Simulation summary

When the reaction Co(tmeda)Cl2* → Co(CH3N(CH3)CH2CHN(CH3)CH3)Cl2* + H* on Si-terminated CoSi2(111) precovered with 5.4 CH3 per nm² (1.49 nm² cell, tmeda: tetramethylethylenediamine) is calculated with optB88-vdW//rev-vdW-DF2 (remark: the same calculation in rev-vdW-DF2 missed its lab check on clean surfaces' barriers; the surface itself rearranges; only an estimate, as no saddle converged), the intrinsic activation energy of the surface step, from the adsorbed reactant is 1.12 eV.
When SiH₂Cl₂(ads) → SiHCl₂(ads) + H(ads) on Mo₃Si(110) (Si termination, O precoverage 17.0 nm⁻²) (1.35 nm² cell) is calculated with r2SCAN+rVV10//rev-vdW-DF2 (remark: the same calculation in rev-vdW-DF2 missed its lab check on clean surfaces' barriers; the surface itself rearranges; the layer rearranges into a lower form than its reference; it may split as it lands; the layer has a lower arrangement that the search missed; the barrier may be too high, as the path starts above the reactants' lowest state; counts from the reactant's rearranged layer; the top may be too high, as its layer is in a higher form than the reactant's; the search may have missed a lower arrangement of the layer; may include a further rebuilding of the surface), the intrinsic activation energy of the surface step, from the adsorbed reactant is 6.43 eV.
When the dissociation of adsorbed SiH₂Br₂ into adsorbed SiHBr₂ and adsorbed H on the Si-terminated (021) surface of ZrSi₂ (c < a < b setting) is calculated with RPBE//rev-vdW-DF2 (remark: the reactant is unbound in this method, so this means little), the intrinsic activation energy of the surface step, from the adsorbed reactant is 0.25 eV.
When the reaction Cu(CH3N(CH3)CH2C(CH3)O)(dmap)* → Cu(dmap)* + CH3N(CH3)CH2C(CH3)O* on Al/Cu-terminated η2-CuAl(001) (axes b < c < a) (dmap: 1-dimethylamino-2-propoxide) is calculated with RPBE//rev-vdW-DF2 (remark: the saddle has no imaginary mode on a rigid slab), the intrinsic activation energy of the surface step, from the adsorbed reactant is 0.72 eV.
When the dissociation of adsorbed Ir(CH₂CHCH₂)₃ into adsorbed Ir(CH₂CHCH₂)₂(CH₂CHCH) and H on NH-precovered Ir(211) (7.7 NH per nm²) (1.82 nm² cell) is calculated with optB88-vdW//rev-vdW-DF2 (remark: the same calculation in rev-vdW-DF2 missed its lab check on clean surfaces' barriers; the layer rearranges into a higher form than its reference, and a lower one may exist), the intrinsic activation energy of the surface step, from the adsorbed reactant is 0.36 eV, the energy of the activated complex relative to the reactant in the gas phase is -1.37 eV and the transition-state destabilization relative to the clean surface, both energies referenced to the gas (positive = less stable) is 3.77 eV.
We ran optB88-vdW//rev-vdW-DF2 on hydrogen loss from adsorbed SiHCl₃ (SiHCl₃* → SiCl₃* + H*) on the Ni/Si-terminated NiSi(010) slab with bulk axes b < a < c (remark: the same calculation in rev-vdW-DF2 missed its lab check; the top lies below the separated reactants or products) and found that its intrinsic activation energy of the surface step, from the adsorbed reactant is -0.01 eV and its energy of the activated complex relative to the reactant in the gas phase is -0.99 eV.
We ran r2SCAN+rVV10//rev-vdW-DF2 on Al(CH₃)₂F* → Al(CH₃)F* + CH₃* on Al-terminated Ni₂Al₃(10-11) (remark: the same calculation in rev-vdW-DF2 missed its lab check) and found that its intrinsic activation energy of the surface step, from the adsorbed reactant is 0.19 eV and its energy of the activated complex relative to the reactant in the gas phase is -1.67 eV.
We ran r2SCAN+rVV10//rev-vdW-DF2 on the fragmentation of surface-bound [Al(CH₃CH(CH₂)CH₃)2(acac)] into Al(CH₃CH(CH₂)CH₃)2 and acac adsorbates on the aluminum/ruthenium-terminated (110) facet of RuAl (acac: acetylacetonate) (remark: the same calculation in rev-vdW-DF2 missed its lab check; the barrier may be too low, as DFT didn't follow the whole path; DFT didn't follow the whole path; the slab's lower magnetic state isn't used) and found that its intrinsic activation energy of the surface step, from the adsorbed reactant is 1.19 eV and its energy of the activated complex relative to the reactant in the gas phase is -1.72 eV.
We ran rev-vdW-DF2 on the reaction Mo(PhEt)2* → Mo(cyclo[C(CHCH3)CHCHCHCHCH])(PhEt)* + H* on Mo(110) precovered with 9.1 H per nm² (1.75 nm² cell, PhEt: ethylbenzene) (remark: this method missed its lab check on clean surfaces' barriers) and found that its intrinsic activation energy of the surface step, from the adsorbed reactant is 0.33 eV.
When CH₃CH₂I* → CH₂CH₂I* + H* on Rh(111) with 1.3 hfac ligands per nm² preadsorbed (1.57 nm² cell, hfac: hexafluoroacetylacetonate) is calculated with optB88-vdW//rev-vdW-DF2 (remark: the same calculation in rev-vdW-DF2 missed its lab check on clean surfaces' barriers; further bonds break past the saddle), the intrinsic activation energy of the surface step, from the adsorbed reactant is 0.90 eV.
We ran r2SCAN+rVV10//rev-vdW-DF2 on the reaction Ru(EtCp)2* → Ru(EtCp)* + (EtCp)* on Ru(10-15) precovered with 1.2 (EtCp) per nm² (1.69 nm² cell) (remark: the same calculation in rev-vdW-DF2 missed its lab check on clean surfaces' barriers; an adsorbate's ring lies on the surface, and has nearly left its metal; an adsorbed state may be short-lived; the barrier may be far too high, as the path may not begin at the reactant's lowest pose) and found that its intrinsic activation energy of the surface step, from the adsorbed reactant is 0.37 eV.
We ran RPBE//rev-vdW-DF2 on SiH₂Cl₂(ads) → SiHCl₂(ads) + H(ads) on C54 TiSi₂(111) (Si termination, CH₃ precoverage 10.3 nm⁻²) (1.36 nm² cell) (remark: the surface itself rearranges; the layer rearranges into a lower form than its reference; an adsorbed state may be short-lived; the layer has a lower arrangement that the search missed; counts from the reactant's rearranged layer; may include a further rebuilding of the surface; the barrier may be too low, as DFT didn't follow the whole path; the reactant is unbound in this method, so this means little) and found that its intrinsic activation energy of the surface step, from the adsorbed reactant is 2.44 eV.
When the reaction Ni(Me-amd)2* → Ni(Me-amd)* + Me-amd* on Al/Ni-terminated NiAl(110) precovered with 1.8 CH3CH(CH2)CH3 per nm² (1.64 nm² cell, Me-amd: N,N'-dimethylacetamidinate) is calculated with optB88-vdW//rev-vdW-DF2 (remark: the same calculation in rev-vdW-DF2 missed its lab check on clean surfaces' barriers), the intrinsic activation energy of the surface step, from the adsorbed reactant is 0.89 eV and the energy of the activated complex relative to the reactant in the gas phase is -2.97 eV.
When the reaction Al(CH3)(Cp)* → Al(CH3)* + (Cp)* on Al/Cu-terminated θ-CuAl2(101) is calculated with r2SCAN+rVV10//rev-vdW-DF2 (remark: the same calculation in rev-vdW-DF2 missed its lab check), the intrinsic activation energy of the surface step, from the adsorbed reactant is 0.25 eV.
We ran RPBE//rev-vdW-DF2 on the surface reaction Si₃H₈* → SiH₃SiH₂SiH₂* + H* over CoSi(100) (Co/Si termination) at a Me-amd coverage of 3.2 per nm² (1.56 nm² cell, Me-amd: N,N'-dimethylacetamidinate) (remark: it may split as it lands; the layer has a lower arrangement that the search missed; the reactant is unbound in this method, so this means little) and found that its intrinsic activation energy of the surface step, from the adsorbed reactant is 0.55 eV.
When the reaction Sc(cyclo[C(CH2)CHCHCHCH])(MeCp)2* → Sc(MeCp)2* + cyclo[C(CH2)CHCHCHCH]* on Al/Sc-terminated Al3Sc(111) is calculated with rev-vdW-DF2 (remark: this method missed its lab check; a bond is so stretched that an adsorbate may be little more than its pieces; an adsorbate's ring lies on the surface, and has nearly left its metal; the surface itself rearranges), the intrinsic activation energy of the surface step, from the adsorbed reactant is 0.35 eV.
When the elementary step CHCHCHCHCHO* + * → CHCHCHCHCO* + H* on Pt(111) is calculated with rev-vdW-DF2 (remark: this method missed its lab check), the intrinsic activation energy of the surface step, from the adsorbed reactant is 0.44 eV.
When the reaction Mo(N(CH3)2)4* → Mo(CH3NCH2)(N(CH3)2)3* + H* on Si-terminated tetragonal MoSi2(112) precovered with 6.1 Cl per nm² (1.65 nm² cell) is calculated with optB88-vdW//rev-vdW-DF2 (remark: the same calculation in rev-vdW-DF2 missed its lab check on clean surfaces' barriers; the surface itself rearranges; includes a transfer of charge that depends on the cell, and is probably overstated; the layer rearranges into a higher form than its reference, and a lower one may exist; the search may have missed a lower arrangement of the layer; may include a further rebuilding of the surface), the intrinsic activation energy of the surface step, from the adsorbed reactant is 1.34 eV.
When the decomposition of Al(C₂H₅)₃* to Al(C₂H₅)₂* + C₂H₅* on Al-terminated Al₃Ta(110) with an overlayer of 17.2 Al atoms nm⁻² (1.4 nm² cell) is calculated with r2SCAN+rVV10//rev-vdW-DF2 (remark: the same calculation in rev-vdW-DF2 missed its lab check on clean surfaces' barriers; the surface itself rearranges), the intrinsic activation energy of the surface step, from the adsorbed reactant is 0.33 eV and the energy of the activated complex relative to the reactant in the gas phase is -0.61 eV.
We ran RPBE//rev-vdW-DF2 on the reaction H2* → 2 H* on Si-terminated tetragonal WSi2(112) precovered with 12.1 Si per nm² (1.24 nm² cell) (remark: the surface itself rearranges) and found that its intrinsic activation energy of the surface step, from the adsorbed reactant is 1.15 eV, its reverse reaction barrier with respect to separately adsorbed products is 1.54 eV, its energy of the activated complex relative to the reactant in the gas phase is 1.19 eV and its transition-state destabilization relative to the clean surface, both energies referenced to the gas (positive = less stable) is 0.44 eV.
When the reaction Rh(CH2CHCH2)(CO)2* → Rh(CH2CCH2)(CO)2* + H* on Si-terminated MnP-type RhSi(011) (axes b < a < c) precovered with 12.6 Si per nm² (1.58 nm² cell) is calculated with r2SCAN+rVV10//rev-vdW-DF2 (remark: the same calculation in rev-vdW-DF2 missed its lab check on clean surfaces' barriers; an adsorbed state may be short-lived; the barrier may be too high, as the path starts above the reactants' lowest state; the search may have missed a lower arrangement of the layer), the intrinsic activation energy of the surface step, from the adsorbed reactant is 2.02 eV.